Simulation summary

compound  symmetry  system  functional  remark  result
rhombohedral Zr5Se7O  R3m, #160  -  BLYP  -  density of states N(E) averaged over approximately EF ± 0.4 eV 0.348 states/eV per atom
tetragonal TaPd14Cu  P4/mmm, #123  Ni at the Pd position (site 3 of 5), site fraction 1/28  DFT (r2SCAN)  -  density of states N(E) averaged over approximately EF ± 0.4 eV 0.908 states/eV per atom; electron spin polarization in an energy window around EF -7.23 %; total spin magnetic moment of the cell 2.122 Bohr magnetons; maximum atom-resolved spin moment 1.208 Bohr magnetons
hexagonal Rh3Co7  P-6m2, #187  -  AM05  -  density of states N(E) averaged over approximately EF ± 0.4 eV 1.193 states/eV per atom; electron spin polarization in an energy window around EF -16.66 %; maximum atom-resolved spin moment 1.747 Bohr magnetons
cubic Rh3Sn  Pm-3m, #221  Zn at the Sn position, site fraction 1/8  hybrid DFT (HSE06)  -  density of states N(E) averaged over approximately EF ± 0.4 eV 0.570 states/eV per atom
rhombohedral TiZrCN  R3m, #160  neutral Ti-on-Zr antisite, 28-atom supercell  DFT (r2SCAN)  -  density of states N(E) averaged over approximately EF ± 0.4 eV 0.299 states/eV per atom
trigonal V2Ru  P-3m1, #164  -  DFT (r2SCAN)  doubtful: the average over energy may be far from the value at the Fermi level itself, and can even change the other way  density of states N(E) averaged over approximately EF ± 0.4 eV 0.647 states/eV per atom
rhombohedral Hf2AsP  R-3m, #166  W at the Hf position, site fraction 1/32  r²SCAN+SOC  -  density of states N(E) averaged over approximately EF ± 0.4 eV 0.377 states/eV per atom
CsCl-type PdCu  -  Pt at the Cu position, doped with 12.5% platinum  DFT (r2SCAN)  -  density of states N(E) averaged over approximately EF ± 0.4 eV 0.751 states/eV per atom